cubic BAs (space group F-43m), As on B's site next to interstitial H, charge +1 / r²SCAN (remark: such values missed their lab check; one k-point can split like atoms by about 0.3 eV) / As 3d EB(defective) − EB(pristine) in the initial-state picture for an atom 0.5 Å from the defect centre: 0.32 eV / As 3d EB(defective) − EB(pristine) in the initial-state picture for an atom 2.0 Å from the defect centre: 0.89 eV / initial-state chemical shift of the As 3d binding energy with respect to the defect-free host, averaged over 3 atoms located 3.4 Å from the center of the defect: 0.21 eV / initial-state chemical shift of the As 3d binding energy with respect to the defect-free host, averaged over 3 atoms located 3.7 Å from the center of the defect: 0.92 eV